Within HSE06 on r²SCAN geometries, an O atom (bonded to 1 Ga and 3 Zn; 2.79 Å from the defect) at an O vacancy holding one H (charge +1; as H on metal; the missing O was bonded to 2 Ga and 1 Zn; nearest metals Ga at 1.8 Å, Ga at 2.0 Å, Zn at 2.7 Å, Zn at 2.9 Å and Zn at 3.2 Å) in a-InGaZnO4 cooled at a rate of 3 × 10¹² K/s (remark: such values missed their lab check; a learned potential made the glass) is found to have a ¹⁷O quadrupolar coupling constant C_Q of 2.64 MHz.
Within HSE06 on r²SCAN geometries, an O atom (bonded to 2 In and 1 Ga; 2.78 Å from the defect) at interstitial H (charge +1; as a hydroxyl; nearest metals Ga at 2.3 Å, Zn at 2.5 Å, In at 2.7 Å, Ga at 2.7 Å and Zn at 2.8 Å) in In-Ga-Zn oxide (amorphous, 2:1:1 metal atomic ratio) (remark: such values missed their lab check; a learned potential made the glass) is found to have a ¹⁷O quadrupolar coupling constant C_Q of 5.64 MHz.